compound	case	method	average AIM (Bader) charge of Al [e]	average AIM (Bader) charge of B [e]	average AIM (Bader) charge of Sc [e]	average AIM (Bader) charge of N [e]
Al0.75Sc0.25N:B (8.33 cat%), layered hexagonal structure with the layers fixed flat	Al32Sc12B4N48 SQS supercell, one configuration, coherent with wurtzite (0001) at -3% biaxial strain	r²SCAN+rVV10	2.51	2.29	1.86	-2.33